DFT results

Crystal, Symmetry, Case, lab value, Functional, Calculated electronic band gap [eV]
hexagonal TiC (titanium carbide), "P6/mmm, no. 191", on the lattice of TiO, -, HSE06, 0.00
rhombohedral GaTe (gallium telluride), "R-3m, no. 166", -0.75% uniaxial strain along [11-20], unstrained GaTe (C2/m): band gap 1.69 eV, r²SCAN+D3(BJ), 0.45
orthorhombic Cd1 Cu2 Ge1 S2 Se2, "Fmm2, no. 42", -, -, PBEsol, 0.16
rhombohedral B1 La1 N2, "R-3m, no. 166", -0.75% biaxial strain in the (10-10) plane, -, r2SCAN, 3.09
orthorhombic intermetallic WCoIr, "Imm2, no. 44", -, -, PBEsol+DMFT, 0.00
hcp Ar, P63/mmc, at 2 GPa, "Ar (fcc, Fm-3m) at ambient pressure: band gap 14.19 eV", r2SCAN, 9.81
Co3PtN, Pm-3m, -2% biaxial strain in the (001) plane, -, r2SCAN, 0.00
monoclinic Cl2 F4 Rb2 Zr1, "C2/m, no. 12", -, -, r2SCAN, 5.63